Calculated properties

compound & symmetry & method & modulus of rigidity (G) [GPa] & Young's modulus (Y) [GPa] \\
\hline
orthorhombic Na$_3$CaFe$_2$(PO$_4$)$_3$ & Cmcm, no. 63 & r²SCAN+U & 48 & 124 \\